Computed values

With rev-vdW-DF2, we obtain for the reaction Ru(MeCp)2* → Ru(cyclo[C(CH2)CHCHCHCH])(MeCp)* + H* on Ru(0001) precovered with 1.3 (MeCp) per nm² (1.59 nm² cell) a stretched C-H bond length in the TS geometry (bond breaking) of 1.45 Å, a transition-state imaginary-mode wavenumber with immobile slab atoms, sign dropped of 926 1/cm, a net QTAIM charge on the adsorbate in the transition state of -0.16 e and a ZPE difference between transition state and initial state of -0.14 eV.